Simulation summary

Calculations on the point defect N_O (next to 2 Al and 2 Hf) in Al4HfTiO10 (space group #38) (5% N) with DFT (r2SCAN) yield a net spin moment of the cell of 0.999 μB and a largest spin moment on one atom of 0.525 μB. Calculations on the point defect Va_Nb^0 in lithium niobite (LiNbO2) (32-atom cell) with DFT-PBE (remark: doubtful: the moment doesn't fit the electron count, so bands are partly filled on this k-mesh) yield a net spin moment of the cell of 1.125 μB and a largest spin moment on one atom of 0.284 μB. Calculations on the point defect Va_H^0 in Mg3NH3 (space group #221) (56-atom cell) with HSE06@PBE (remark: doubtful) yield a net spin moment of the cell of 1 μB. With PW91, we obtain for the point defect Va_Y^0 in beta-Y2Si2O7 (space group #12) (33-atom cell) a net spin moment of the cell of 3 μB and a largest spin moment on one atom of 0.343 μB. With DFT-PBE, we obtain for the point defect Va_N^0 (next to 1 In, 1 Sc and 4 Y) in YSc2InN4 (space group #99) (32-atom cell) (remark: doubtful) a net spin moment of the cell of 0.108 μB and a largest spin moment on one atom of 0.012 μB. Calculations on the point defect Va_S^0 (site 2 of 2) in Mo4S2Se3Te3 (space group #156) (36-atom cell) with hybrid DFT (HSE06) (remark: doubtful) yield a net spin moment of the cell of 0.222 μB and a largest spin moment on one atom of 0.056 μB. With PBEsol+D3, we obtain for a neutral Cu-on-In antisite (site 2 of 2) in LiCuIn2Se4 (space group I-4) (32-atom cell) (remark: doubtful) a net spin moment of the cell of 0.426 μB and a largest spin moment on one atom of 0.064 μB. With DFT-PBEsol, we obtain for the point defect O_i^0 in SiO2 (space group #182) (36-atom cell) a net spin moment of the cell of 2 μB. Calculations on the point defect Mn_Hg (next to 3 S and 1 Te) in Hg3S2Te (space group #156) (1 in 12) with DFT-PBEsol (remark: doubtful: the moment doesn't fit the electron count, so bands are partly filled on this k-mesh) yield a net spin moment of the cell of 4.889 μB and a largest spin moment on one atom of 4.539 μB. Calculations on the point defect Va_Mg^0 (next to 4 Te) in CdMg3SeTe3 (space group #25) (32-atom cell) with DFT-PBEsol (remark: doubtful) yield a net spin moment of the cell of 0.245 μB and a largest spin moment on one atom of 0.042 μB. With DFT-PBE, we obtain for W substituting for Ta (site 1 of 2) in LaYTa2O8 (space group P2) (1 in 4) a net spin moment of the cell of 1 μB and a largest spin moment on one atom of 0.862 μB. With DFT-PBE, we obtain for the point defect Ga_Sn (4-fold site) in SnSi2CGe2 (space group #156) (25% Ga) (remark: doubtful) a net spin moment of the cell of 0.085 μB and a largest spin moment on one atom of 0.029 μB. Calculations on a neutral Nb interstitial in NbS2Cl2 (space group C2/m) (30-atom cell) with DFT (LDA) yield a net spin moment of the cell of 0.906 μB and a largest spin moment on one atom of 0.506 μB. With DFT-PBEsol, we obtain for a vanadium dopant on a Ti site in SrPbHfTiO6 (space group #82) (1 in 4) a net spin moment of the cell of 1 μB and a largest spin moment on one atom of 0.691 μB. With hybrid DFT (HSE06), we obtain for Fe substituting for Mo in MoNbTe4 (space group P-6m2) (1 in 4) a net spin moment of the cell of 1.095 μB and a largest spin moment on one atom of 3.241 μB. Calculations on the point defect F_i^0 in Li2TaNbO6 (space group #146) (40-atom cell) with mBJ yield a net spin moment of the cell of 1 μB and a largest spin moment on one atom of 0.181 μB.